Calculated properties

Q: What does r²SCAN+rVV10 with HSE06 band edges give for Fm-3m BaSe(100) on Fm-3m CaSe(100)?
A: The valence offset (film less substrate) is -0.134 eV and the conduction offset (film less substrate) is -0.313 eV.

Q: What does r²SCAN+rVV10 give for In4Sn3O12(01-1) on ZnF2(110)?
A: The work of separation is 1.16 J/m², the shortest distance across is 1.93 Å and the interface dipole is -1.00 eV.

Task: estimate the r²SCAN+rVV10 with HSE06 band edges result for Mg(0001)/Ba2ZrS4(001) (remark: this method failed a lab check: a barrier's change between two metals on one substrate).
Answer: electron barrier -0.763 eV and hole barrier 2.13 eV

Q: What does r²SCAN+rVV10 give for a CuAu(101)/SnO(001) stack (remark: this method failed a lab check: a work of adhesion's change between two substrates)?
A: The work of separation is 1.05 J/m², the work of adhesion (at most twice the metal's surface energy) is 1.05 J/m² and the contact angle is 105 degrees.

Task: estimate the r²SCAN+rVV10 with HSE06 band edges result for Ru(0001) on Ga2O3(11−20) (corundum structure).
Answer: electron barrier 1.08 eV

Task: estimate the HSE06 with r²SCAN's spin-orbit shift result for a PtSTe/ZrNBr heterobilayer (remark: unreliable, as it has next to no gap).
Answer: computed lower sheet's gap 2.58 eV and computed upper sheet's gap 1.23 eV

Task: estimate the r²SCAN+rVV10 result for Sn(100) on Ta2Se(001).
Answer: work of separation 0.522 J/m², shortest distance across 3.31 Å and contact potential 0.465 eV

Task: estimate the r²SCAN+rVV10 result for TbAs(100) on Ir3Si4(100).
Answer: work of separation 1.52 J/m², shortest distance across 2.51 Å and contact potential -0.764 eV

Q: What does r²SCAN+rVV10 give for NbSe2(0001) on TiC(100)?
A: The work of separation is 0.817 J/m², the shortest distance across is 2.79 Å and the contact potential is 1.19 eV.

Task: estimate the r²SCAN+rVV10 with HSE06 band edges result for a PtSeS/Mo0.5W0.5S2 heterobilayer (remark: this method failed a lab check: barrier for holes).
Answer: hole barrier from the lower sheet into the upper 0.649 eV

Q: What does r²SCAN+rVV10 with HSE06 band edges give for BaZnO2(10-12) on a PdSe2(001) substrate, coincidence cell 2?
A: The valence offset (film less substrate) is -2.33 eV.

Task: estimate the r²SCAN+rVV10 result for GeSe(100) on cubic GaN(110).
Answer: work of separation 1.10 J/m², shortest distance across 1.97 Å and interface dipole -0.355 eV

Task: estimate the r²SCAN+rVV10 result for Pnma YF3(111) on Immm LiC(101).
Answer: work of separation 0.892 J/m², shortest distance across 1.81 Å and interface dipole 0.512 eV

Q: What does HSE06+SOC give for the GaSb–AlGaSb (31.25% Al) heterointerface, strained to GaSb (001)?
A: The electron barrier from the first layer into the second is 0.256 eV, the hole barrier from the first layer into the second is 0.139 eV, the computed first layer's gap is 0.589 eV and the computed second layer's gap is 0.984 eV.

Task: estimate the r²SCAN+rVV10 result for La4O4Se3(100) on PtAs2(100).
Answer: work of separation 0.583 J/m², shortest distance across 1.88 Å and interface dipole -2.14 eV

Q: What does r²SCAN+rVV10 give for SrS(100) on SrCaSi(100)?
A: The work of separation is 0.650 J/m², the shortest distance across is 2.79 Å and the interface dipole is -0.174 eV.

Q: What does r²SCAN+rVV10 give for ZrTe3(001) on AlF3(11-20)?
A: The shortest distance across is 3.41 Å and the interface dipole is -0.251 eV.

Task: estimate the r²SCAN+rVV10 result for HfC(100) on NaBr(100) (remark: this method failed a lab check: work of separation).
Answer: work of separation 0.359 J/m²

Q: What does r²SCAN+rVV10 with HSE06 band edges give for Pm-3m FeCo(110) on P4/nmm SrTiN2(001) (remark: this method failed a lab check: a barrier's change between two metals on one substrate)?
A: The electron barrier is 0.482 eV and the hole barrier is 1.43 eV.

Q: What does r²SCAN with HSE06 band edges give for La5Si3 on a Si(100) substrate?
A: The electron barrier is 0.244 eV and the hole barrier is 0.875 eV.

Task: estimate the r²SCAN+rVV10 with HSE06 band edges result for MoP(10-10)/monoclinic HfZrO4(001) [ferroelectric hafnia (100)] (remark: this method failed a lab check: a barrier's change between two metals on one substrate).
Answer: electron barrier 1.59 eV and hole barrier 4.13 eV

Task: estimate the r²SCAN+rVV10 with HSE06 band edges result for Ia-3 Ho2O3(100) on P21/c TaON(100) (remark: 4f levels left out).
Answer: valence offset (film less substrate) -0.129 eV and conduction offset (film less substrate) 2.33 eV

Q: What does r²SCAN+rVV10 give for HfB12(100) on Cu(100), coincidence cell 3?
A: The work of separation is 3.55 J/m², the shortest distance across is 2.12 Å and the contact potential is 0.0111 eV.

Q: What does r²SCAN+rVV10 with HSE06 band edges give for rhombohedral Ga2O3(10-11) on a RuGe(100) substrate?
A: The valence offset (film less substrate) is -3.09 eV and the conduction offset (film less substrate) is 0.997 eV.

Q: What does r²SCAN+rVV10 give for BaAu2P4(001) on TmN(100)?
A: The shortest distance across is 1.75 Å.

Q: What does r²SCAN+rVV10 with HSE06 band edges give for CeO2(110) on a MgF2(100) substrate?
A: The valence offset (film less substrate) is 5.01 eV and the conduction offset (film less substrate) is -1.14 eV.

Q: What does r²SCAN+rVV10 give for Ti4O5(100) on Cr2AlC(10-10)?
A: The work of separation is 1.87 J/m², the shortest distance across is 2.09 Å and the contact potential is -1.67 eV.

Task: estimate the r²SCAN+rVV10 with HSE06 band edges result for RbNdS2(10-11) on an AlP(110) substrate (remark: 4f levels left out).
Answer: valence offset (film less substrate) -0.225 eV and conduction offset (film less substrate) 0.585 eV

Task: estimate the r²SCAN+rVV10 with HSE06 band edges result for GaAs(110) on a Sc4C3(110) substrate.
Answer: valence offset (film less substrate) -0.950 eV and conduction offset (film less substrate) -0.614 eV

Q: What does r²SCAN+rVV10 with HSE06 band edges give for MoTe2 on PtSe2 (remark: this method failed a lab check: barrier for holes)?
A: The hole barrier from the lower sheet into the upper is -0.650 eV.

Task: estimate the r²SCAN+rVV10 result for Re(0001) on RuIn3(101).
Answer: shortest distance across 2.58 Å and interface dipole 1.05 eV

Task: estimate the r²SCAN+rVV10 with HSE06 band edges result for GaP(100) on a SrTiN2(001) substrate.
Answer: valence offset (film less substrate) 0.570 eV and conduction offset (film less substrate) 0.865 eV